Computed values

- strontium sulfate (space group I41/a): HSE06 with spin-orbit coupling where it matters, over all directions mean electron effective mass 0.46 electron masses
- YAgO2 (space group R-3m): HSE06 with spin-orbit coupling where it matters, over all directions mean electron effective mass 0.64 electron masses
- LiZn2BS4 (space group Pna21): DFT (r2SCAN) mean electron effective mass 0.31 electron masses
- AlGeAsO6 (space group Pc): r2SCAN+rVV10 mean electron effective mass 0.33 electron masses
- NaLi5MgTe4 (space group Cmcm): r2SCAN+rVV10 mean electron effective mass 0.37 electron masses
- PbSb2O6-type strontium metaantimonate (space group P-31m): HSE06 with spin-orbit coupling where it matters, over all directions mean electron effective mass 0.42 electron masses
- Zn2SnSiP4 (space group I-4): r2SCAN, without spin-orbit coupling, over all directions mean electron effective mass 0.51 electron masses
- cadmium hydroxychloride (space group P63mc): r2SCAN+rVV10 mean electron effective mass 0.33 electron masses
- Li3Zn2Be2Al3S10 (space group I-42d): r2SCAN, without spin-orbit coupling, over all directions mean electron effective mass 0.41 electron masses
- Mg11CdZn12O24 (space group P-3m1): r2SCAN+rVV10 mean electron effective mass 0.30 electron masses
- Al2TeO6 (space group P42/mnm): r2SCAN+rVV10 mean electron effective mass 0.48 electron masses
- Mg2ZnO3 (space group P-3m1): HSE06 with spin-orbit coupling where it matters, over all directions mean electron effective mass 0.34 electron masses